Formula	Symmetry	Theory	Energy of formation [eV per atom]
tetragonal Hf4ZrMnSb2	I4/mcm	r2SCAN	-0.49